Computed values

PBEsol with a finer k-mesh on r2SCAN+rVV10 geometries gives a hexagonal wurtzite Al0.67Sc0.33N(0001) slab between the Co-terminated (001) surfaces of two CoAl electrodes shorted together (8 cation planes thick, ordered alloy with zigzag chains of the rarer cation, CsCl-type CoAl strained to fit the film, abrupt single-domain model) (remark: the same calculation in r2SCAN+rVV10 missed its lab check; sensitive to spin; includes any change in the interface's bonding) a change in the electron barrier on polarization switching (pointing away from the electrode minus toward it) of 1.03 eV.
LDA on r2SCAN+rVV10 geometries gives a shorted capacitor of wurtzite Al0.67Sc0.33N (0001) between Pt(111) electrodes (8 cation planes thick, ordered alloy with zigzag chains of the rarer cation, fcc Pt strained to fit the film, abrupt single-domain model, with Si in place of all the outermost cations at its top interface, at the top electrode) (remark: the same calculation in r2SCAN+rVV10 missed its lab check; an electrode reconstructed; includes any change in the interface's bonding) a change in the electron barrier on polarization switching (pointing away from the electrode minus toward it) of -0.65 eV.
r2SCAN+rVV10 gives a shorted capacitor of polar (Pca21) Hf0.5Zr0.5O2 (001) between W(110) electrodes (8 cation planes thick, ordered alloy, bcc W strained to fit the film, abrupt single-domain model, polarization counted from cubic fluorite, with 1/2 O removed and 1/2 N added for each outermost cation at its top interface, at the bottom electrode) (remark: this method missed its lab check; includes any change in the interface's bonding) a change in the electron barrier on polarization switching (pointing away from the electrode minus toward it) of -0.40 eV, a change in the electron barrier on polarization switching (pointing away from the electrode minus toward it, scaled to a thick film) of -0.40 eV and an effective screening length of -0.032 Å.
RPBE on r2SCAN+rVV10 geometries predicts that tetragonal (P4mm) PbTiO3(001) sandwiched between short-circuited Pt(001) electrodes (13 cation planes thick, ending in PbO, fcc Pt strained to fit the film, abrupt single-domain model) (remark: the same calculation in r2SCAN+rVV10 missed its lab check; includes any change in the interface's bonding) has a change in the electron barrier on polarization switching (pointing away from the electrode minus toward it) of 0.35 eV.
PBEsol with a finer k-mesh on r2SCAN+rVV10 geometries gives a shorted capacitor of wurtzite Al0.67Sc0.33N (0001) between Ti-ended TiN(111) electrodes (8 cation planes thick, ordered alloy with zigzag chains of the rarer cation, at +1% biaxial strain, rock-salt TiN strained to fit the film, abrupt single-domain model) (remark: the same calculation in r2SCAN+rVV10 missed its lab check; includes any change in the interface's bonding) a change in the electron barrier on polarization switching (pointing away from the electrode minus toward it) of -0.94 eV.
PBEsol with a finer k-mesh on r2SCAN+rVV10 geometries predicts that the RhAl(110)/wz-AlN(0001)/RhAl(110) stack in short circuit (8 cation planes thick, CsCl-type RhAl strained to fit the film, abrupt single-domain model) (remark: the same calculation in r2SCAN+rVV10 missed its lab check; the electrode is strained by up to 6.4%; sensitive to the k-mesh; includes any change in the interface's bonding) has a change in the electron barrier on polarization switching (pointing away from the electrode minus toward it) of 0.22 eV.
TASK on r2SCAN+rVV10 geometries predicts that a polar Pca2_1 Hf0.5Zr0.5O2(111) slab between the (0001) faces of two ruthenium electrodes shorted together (6 cation planes thick, ordered alloy, hcp Ru strained to fit the film, abrupt single-domain model, polarization counted from cubic fluorite, with Si in place of all the outermost cations at its top interface, at the top electrode) (remark: the same calculation in r2SCAN+rVV10 missed its lab check; includes any change in the interface's bonding) has a change in the electron barrier on polarization switching (pointing away from the electrode minus toward it) of -0.64 eV.
PBEsol on r2SCAN+rVV10 geometries gives a wurtzite-phase AlN (0001) layer between two grounded Hf (0001) contacts (8 cation planes thick, hcp Hf strained to fit the film, single domain) (remark: the same calculation in r2SCAN+rVV10 missed its lab check; an interface reacted; includes any change in the interface's bonding) a change in the electron barrier on polarization switching (pointing away from the electrode minus toward it) of -0.40 eV.
PBEsol with a finer k-mesh on r2SCAN+rVV10 geometries predicts that a shorted PbTiO3 FeCAP (P4mm phase, (001) orientation) with SrO-terminated SrRuO3(001) on both sides (17 cation planes thick, ending in TiO2, cubic perovskite SrRuO3 strained to fit the film, abrupt single-domain model, with Zr in place of all the outermost cations at its top interface, at the bottom electrode) (remark: the same calculation in r2SCAN+rVV10 missed its lab check; sensitive to spin; a band edge is near the Fermi level in r2SCAN+rVV10, so carriers may spill into the film; carriers spilled into the film in r2SCAN+rVV10, so barriers and fields reflect a pinned band edge, not the interface; includes any change in the interface's bonding) has a change in the electron barrier on polarization switching (pointing away from the electrode minus toward it) of 1.63 eV.
r2SCAN+rVV10 predicts that a hexagonal wurtzite AlN(0001) slab between the Si-terminated (111) surfaces of two CoSi2 electrodes shorted together (8 cation planes thick, fluorite-type CoSi2 strained to fit the film, abrupt single-domain model) (remark: this method missed its lab check; an electrode reconstructed; includes any change in the interface's bonding) has a change in the electron barrier on polarization switching (pointing away from the electrode minus toward it) of -0.47 eV, a change in the electron barrier on polarization switching (pointing away from the electrode minus toward it, scaled to a thick film) of -0.47 eV and an effective screening length of -0.015 Å.
LDA on r2SCAN+rVV10 geometries gives a short-circuited metal-ferroelectric-metal stack of orthorhombic Pca2_1 Hf0.5Zr0.5O2(001) with LaO-terminated LaNiO3(001) on both sides (8 cation planes thick, ordered alloy, cubic perovskite LaNiO3 strained to fit the film, abrupt single-domain model, polarization counted from cubic fluorite) (remark: the same calculation in r2SCAN+rVV10 missed its lab check; the electrode is strained by up to 6.2%; an electrode reconstructed; includes any change in the interface's bonding) a change in the electron barrier on polarization switching (pointing away from the electrode minus toward it) of 0.33 eV.
PBEsol with a finer k-mesh on r2SCAN+rVV10 geometries gives tetragonal (P4mm) BaTiO3(001) sandwiched between short-circuited Al(001) electrodes (17 cation planes thick, ending in TiO2, fcc Al strained to fit the film, abrupt single-domain model) (remark: the same calculation in r2SCAN+rVV10 missed its lab check; carriers spilled into the film in r2SCAN+rVV10, so barriers and fields reflect a pinned band edge, not the interface; includes any change in the interface's bonding) a change in the electron barrier on polarization switching (pointing away from the electrode minus toward it) of 0.02 eV.